DFT results

r2SCAN predicts that interstitial O near the interface of amorphous HfO2 on amorphous InGaZnO4 (0.0 Å into the amorphous HfO2 from interface 1, bonded to 2 O at charge +2, bonded to 1 Ga + 1 Hf + 1 Zn at charge -2) (remark: one site in one model; a metastable level in HSE06; the glass itself may hold the carrier; includes a wider rearrangement of the stack; the defect moves or rebonds away from this site; not converged with the cell's size; its depth differs with its charge; the same calculation in HSE06 missed its lab check) has a defect level (-1/-2) above EV of a-InGaZnO4 of 0.71 eV.

TASK gives V_O + NH near the interface of a-SiO2 on a-InGaZnO4 (model no. 2) (distance from interface 1 into the amorphous InGaZnO4: 3.2 Å) (remark: one site in one model; one charge is only metastable; the glass itself may hold the carrier; the passivant doesn't stay bonded at the defect; the defect moves or rebonds away from this site; includes a wider rearrangement of the stack; the same calculation in HSE06 missed its lab check) a defect level (+2/+1) above EV of a-InGaZnO4 of -0.15 eV and a defect level (+2/0) above EV of a-InGaZnO4 of -0.11 eV.

HISS gives N on O's site with added H near the interface of amorphous Al2O3 on amorphous InGaZnO4 (0.2 Å into the amorphous InGaZnO4 from interface 1) (remark: one site in one model; a metastable level in HSE06; the glass itself may hold the carrier; the passivant doesn't stay bonded at the defect; includes a wider rearrangement of the stack; its depth differs with its charge; the same calculation in HSE06 missed its lab check) a defect level (+5/+4) above EV of a-InGaZnO4 of 3.07 eV and a defect level (+4/+3) above EV of a-InGaZnO4 of 2.89 eV.